With PBE, we obtain for the −1%-strained H3CO–Si–Si(O)(O)–H dimer configuration a strain and steric energy of 1.09 eV per dimer and an IE of 3.79 eV.
With PBE, we obtain for the NC-Si(O)-NH-Si-CCH dimer configuration at an applied strain of +1% a strain and steric energy of 0.92 eV per dimer and an IE of 5.57 eV.
With PBE, we obtain for the H2N–Si(μ-CH2)Si–Cl dimer unit a strain and steric energy of 0.71 eV per dimer and an IE of 4.63 eV.
With PBE, we obtain for the O-bridged dimer structure HO–Si(NH)–O–Si–NH2 a strain and steric energy of 0.54 eV per dimer and an IE of 3.90 eV.
With PBE, we obtain for the oxygen-bridged dimer of F-terminated Si (left) and H-terminated Si(O)(O) (right), subjected to −1% strain a strain and steric energy of 0.37 eV per dimer and an IE of 5.24 eV.
With PBE, we obtain for the H–Si–O–Si(O)–OCH3 dimer structure a strain and steric energy of 0.61 eV per dimer and an IE of 4.13 eV.
With PBE, we obtain for the −1% strained H2N-Si-O-Si(NH)-F surface dimer a strain and steric energy of 0.70 eV per dimer and an IE of 4.66 eV.
With PBE, we obtain for a +1.5% strained surface of HO–Si–O–Si(O)–CH3 dimers a strain and steric energy of 0.38 eV per dimer and an IE of 4.74 eV.